Q: What does PBEsol give for Pb5C4Ge (#119) ((001) biaxial strain, ε = +1%)?
A: The electronic DOS in a window of about ±0.2 eV centered on the Fermi energy is 0.141 states/eV per atom, the energy difference ΔE with respect to the unstrained lattice is 1.302 meV/atom and the avg. in-plane stress (+ = tension) is 1.039 GPa.

Task: estimate the r²SCAN result for MoWHfTa (#99) (at the lattice parameters of TaNbWMo).
Answer: electronic DOS in a window of about ±0.2 eV centered on the Fermi energy 1.085 states/eV per atom, Fermi-surface average of v_F 5.238 10⁵ m/s, free-carrier plasma energy averaged over all directions 7.867 eV, intraband plasma energy for polarisation parallel to the basal plane 7.901 eV, bare c-axis plasma frequency ω_p,c 7.799 eV and product of resistivity and electron mean free path, averaged over directions 5.183 10⁻¹⁶ Ω m²

Task: estimate the PBEsol result for CuAg (P6/mmm) (on the lattice of CuIn).
Answer: electronic DOS in a window of about ±0.2 eV centered on the Fermi energy 0.323 states/eV per atom

Q: What does WC give for Zn2NbTi (#123) (-2% uniaxial strain parallel to [100])?
A: The electronic DOS in a window of about ±0.2 eV centered on the Fermi energy is 0.704 states/eV per atom and the Fermi-surface average of v_F is 3.792 10⁵ m/s.